Simulation summary

| Compound | Space group | Case | Method | Root-mean-square displacement of Sb along one axis at 298 K by r2SCAN [Å] |
|---|---|---|---|---|
| IrSbP | P21/c | element: Sb | r2SCAN, harmonic | 0.057 |